Q: What does r2SCAN+D3(BJ) give for the (100) facet of HfSi<sub>2</sub>C<sub>3</sub> (Imm2, no. 44) (6.4 Å thick layer)?
A: The electron affinity is 3.26 eV.

Task: estimate the DFT-PBEsol result for the (100) surface of VGeSb (P4/nmm) (7.2 Å film).
Answer: specific surface energy 1.47 J m-2

Q: What does DFT-r2SCAN give for YScPt<sub>2</sub> (Fm-3m, no. 225)?
A: The volume per atom is 19.5 A^3/atom.

Q: What does DFT-PBEsol give for the (100) facet of TlHBr<sub>2</sub> (I4/mcm, no. 140) (14.7 Å thick layer)?
A: The ionization energy is 6.01 eV.

Task: estimate the DFT-r2SCAN result for the (11-20) surface of Rb2RhF6 (P-3m1) (8.8 Å film).
Answer: specific surface energy 0.36 J m-2

Q: What does DFT-HSE06 give for Mn at the Ga position (Mn<sub>Ga</sub>) in chalcopyrite CuGaTe<sub>2</sub> (substituted fraction x = 1/10)?
A: The calculated maximum bandgap in the neighbourhood of the Fermi energy is 1.093 eV and the maximum atom-resolved spin moment is 4.496 μ_B.
In the lab, undoped CuGaTe2 (chalcopyrite, I-42d) shows a band gap of 1.23 eV.

Q: What does PET-OMat-S (machine-learned potential) give for Ni<sub>2</sub>ZnAl<sub>2</sub> (P-3m1, no. 164)?
A: The second-order elastic constant C<sub>44</sub> is 65.42 GPa, the Hill-averaged Poisson ratio is 0.296, the longitudinal sound velocity v<sub>l</sub> (polycrystalline) is 6.009 km/s, the polycrystalline shear wave velocity is 3.232 km/s and the elastic Debye temperature θ<sub>D</sub> is 447.0 K.

Task: estimate the DFT-HSE06 result for the (010) surface of TiTaMo4 (Cmmm) (14.3 Å film).
Answer: average DOS within approximately ±0.2 eV of the Fermi level 0.912 states/eV per atom

Q: What does DFT-r2SCAN give for the (100) surface of Mn4Co3Ni (I4/mmm) (6.0 Å film)?
A: The net magnetic moment μ is 2.61 μ_B/atom.

Q: What does MS1 give for tungsten incorporated on the molybdenum sublattice (WMo) in double perovskite Ba2CoMoO6 (1/4 substitution)?
A: The average DOS within approximately ±0.4 eV of the Fermi level is 0.156 states/eV per atom, the near-E<sub>F</sub> spin polarization is 80.16 %, the net spin magnetic moment per cell is 4 μ_B and the maximum atom-resolved spin moment is 1.319 μ_B.

Q: What does DFT-PBEsol give for the (10-10) facet of LaYP<sub>2</sub> (R-3m, no. 166) (10.6 Å thick layer)?
A: The WF is 3.35 eV.

Q: What does DFT-r2SCAN give for the (010) surface of ZnWO4 (P21/c) (7.0 Å film)?
A: The specific surface energy is 0.66 J m-2.

Task: estimate the DFT-r2SCAN result for PtPdAg<sub>14</sub> (Amm2, no. 38).
Answer: average DOS within approximately ±0.4 eV of the Fermi level 0.293 states/eV per atom

Task: estimate the MACE-MPA-0 (machine-learned potential) result for N at the O position (N<sub>O</sub>) (site 2 of 3) in NaLi<sub>2</sub>AsO<sub>4</sub> (Pmn2<sub>1</sub>, no. 31) (substituted fraction x = 1/16).
Answer: substitution energy E<sub>sub</sub> 4.82 eV

Q: What does DFT-r2SCAN give for Mg substituting for Ca in Ca2PdCuP2 (P-6m2) (1 in 18)?
A: The average DOS within approximately ±0.4 eV of the Fermi level is 0.197 states/eV per atom.

Q: What does DFT-HSE06 give for Mn at the Ru position (Mn<sub>Ru</sub>) in ScHfRuNi (F-43m, no. 216) (substituted fraction x = 1/8)?
A: The average DOS within approximately ±0.4 eV of the Fermi level is 0.495 states/eV per atom.

Q: What does N12 give for a neutral Zr vacancy (V<sub>Zr</sub>) (site 3 of 5) in Hf<sub>2</sub>Zr<sub>5</sub>C<sub>3</sub>N<sub>4</sub> (Cm, no. 8) (42-site supercell)?
A: The average DOS within approximately ±0.4 eV of the Fermi level is 0.222 states/eV per atom.

Q: What does r2SCAN+D3(BJ) give for an isolated sheet of N<sub>2</sub>SI<sub>2</sub> (P2<sub>1</sub>/c, no. 14) (1 layer thick)?
A: The electron affinity is 3.82 eV.

Q: What does DFT-HSE06 give for the (100) facet of CaRuCoAs<sub>2</sub> (I-4m2, no. 119) (4.0 Å thick layer)?
A: The average DOS within approximately ±0.2 eV of the Fermi level is 0.390 states/eV per atom, the near-E<sub>F</sub> spin polarization is 30.60 % and the maximum atom-resolved spin moment is 1.505 μ_B.

Q: What does r2SCAN+SOC give for a neutral Si-on-Sn antisite (site 4 of 4) in Si3GeSn2 (P3m1) (36-atom cell, from the pure elements) (remark: doubtful: it includes the strain energy of another functional's geometry)?
A: The defect formation energy is -0.20 eV.

Task: estimate the SevenNet-0 (machine-learned potential) result for Pb at the In position (Pb<sub>In</sub>) (site 1 of 5) in ordered In<sub>0.625</sub>Ga<sub>0.375</sub>P (P1, no. 1) (substituted fraction x = 1/10).
Answer: substitution energy E<sub>sub</sub> 1.06 eV

Task: estimate the DFT-PBEsol result for a neutral B interstitial in MnFe3N4 (I-42m) (32-atom cell).
Answer: average DOS within approximately ±0.4 eV of the Fermi level 0.661 states/eV per atom

Task: estimate the HISS result for AlIn<sub>8</sub>As<sub>9</sub> (Cm, no. 8) (intermediate defect pair) (remark: doubtful: it includes the strain energy of another functional's geometry).
Answer: defect pairing energy (negative when pairing is favourable) -0.050 eV

Q: What does r2SCAN+SOC give for the (001) facet of Au<sub>5</sub>Ag<sub>6</sub>Ga (Immm, no. 71) (17.9 Å thick layer)?
A: The WF is 4.55 eV.